Computed values

Q: What does DFT-HSE06 give for an O vacancy with added H and OH near the interface of SiO2 on Si0.5Ge0.5(001) strained to Si (0.3 Å into the Si0.5Ge0.5 from interface 1) (remark: one site in one model; shallow levels aren't counted; a lower structure may be missing)?
A: The stable charge state q for EF anywhere in the Si0.5Ge0.5 band gap is 0.00 e.